Calculated properties

TlVCl₃ (space group P6₃/mmc, hexagonal)
functional: r2SCAN+U+rVV10
size of the spin moment per vanadium atom with spin-orbit interaction included: 2.42 μ_B

FePt12Al3 (space group P4/mmm)
functional: r²SCAN
size of the spin moment per iron atom with spin-orbit interaction included: 3.60 μ_B

Ti₆FeTe₂ (space group P-62m, hexagonal)
functional: r²SCAN
size of the spin moment per iron atom with spin-orbit interaction included: 1.60 μ_B
spin contribution to the total magnetic moment with SOC: 0.31 μB per formula unit

ThTiAsO (space group P4/nmm)
functional: r²SCAN
size of the spin moment per titanium atom with spin-orbit interaction included: 0.55 μ_B

Ni3Pt (space group Pnma)
functional: r²SCAN
size of the spin moment per platinum atom with spin-orbit interaction included: 0.30 μ_B
spin contribution to the total magnetic moment with SOC: 2.73 μB per formula unit

Rb₃Cu₂HgF₉ (space group P-3m1, trigonal)
functional: r²SCAN
size of the spin moment per copper atom with spin-orbit interaction included: 0.76 μ_B
spin contribution to the total magnetic moment with SOC: 1.99 μB per formula unit

CsRbOsF6 (space group P312)
functional: r²SCAN
size of the spin moment per osmium atom with spin-orbit interaction included: 0.96 μ_B
spin contribution to the total magnetic moment with SOC: 1.88 μB per formula unit

PbCuCmSe₃ (space group Cmcm, orthorhombic)
functional: r2SCAN+rVV10
abs(ms) on Cm (SOC): 6.54 μ_B

skutterudite CeRu₄Sb₁₂
functional: r²SCAN
size of the spin moment per cerium atom with spin-orbit interaction included: 1.02 μ_B

MnCoSb2 (space group Pmma)
functional: r²SCAN
size of the spin moment per manganese atom with spin-orbit interaction included: 3.65 μ_B
size of the spin moment per cobalt atom with spin-orbit interaction included: 1.03 μ_B

AgPuH₂Cl₈ (space group P-1, triclinic)
functional: r2SCAN+rVV10
size of the spin moment per silver atom with spin-orbit interaction included: 0.32 μ_B
size of the spin moment per plutonium atom with spin-orbit interaction included: 3.59 μ_B
spin contribution to the total magnetic moment with SOC: 2.87 μB per formula unit

MnAg₂Au₆ (space group C2/m, monoclinic)
functional: r²SCAN
size of the spin moment per manganese atom with spin-orbit interaction included: 4.31 μ_B
spin contribution to the total magnetic moment with SOC: 4.41 μB per formula unit

Cs₂WOF₅ (space group I4mm, tetragonal)
functional: r2SCAN+U
size of the spin moment per tungsten atom with spin-orbit interaction included: 0.36 μ_B
spin contribution to the total magnetic moment with SOC: 0.98 μB per formula unit

CeEuTe₄ (space group P4mm, tetragonal)
functional: r2SCAN+rVV10
size of the spin moment per cerium atom with spin-orbit interaction included: 0.95 μ_B
size of the spin moment per europium atom with spin-orbit interaction included: 6.68 μ_B
spin contribution to the total magnetic moment with SOC: 7.53 μB per formula unit

Mn₂PtZn (space group F-43m, cubic)
functional: r²SCAN
size of the spin moment per manganese atom with spin-orbit interaction included: 3.89 μ_B
spin contribution to the total magnetic moment with SOC: 0.24 μB per formula unit

PuSF (space group P4/nmm, tetragonal)
functional: r²SCAN
size of the spin moment per plutonium atom with spin-orbit interaction included: 4.42 μ_B
spin contribution to the total magnetic moment with SOC: 4.87 μB per formula unit

La4Re6O19 (space group I23)
functional: r²SCAN
size of the spin moment per rhenium atom with spin-orbit interaction included: 0.31 μ_B

Ba2PbPuO6 (space group Fm-3m)
functional: r²SCAN
size of the spin moment per plutonium atom with spin-orbit interaction included: 3.28 μ_B

CmTlPo₂ (space group R-3m, rhombohedral)
functional: r2SCAN+rVV10
abs(ms) on Cm (SOC): 6.72 μ_B

Sr₄CoRe₂O₁₂ (space group R-3m, rhombohedral)
functional: r2SCAN+U
size of the spin moment per cobalt atom with spin-orbit interaction included: 2.62 μ_B

Cs₂MgU₂Se₆ (space group C2/m, monoclinic)
functional: r2SCAN+rVV10
size of the spin moment per uranium atom with spin-orbit interaction included: 1.88 μ_B
spin contribution to the total magnetic moment with SOC: 3.78 μB per formula unit

Fe3Ni3Ir2 (space group Immm)
functional: r²SCAN
size of the spin moment per iron atom with spin-orbit interaction included: 3.02 μ_B

La₂TiPd₄Sb₃ (space group P-4m2, tetragonal)
functional: r²SCAN
size of the spin moment per titanium atom with spin-orbit interaction included: 0.80 μ_B
spin contribution to the total magnetic moment with SOC: 1.15 μB per formula unit

Hf2VPd9 (space group P4/mmm)
functional: r²SCAN
size of the spin moment per vanadium atom with spin-orbit interaction included: 1.86 μ_B
spin contribution to the total magnetic moment with SOC: 1.80 μB per formula unit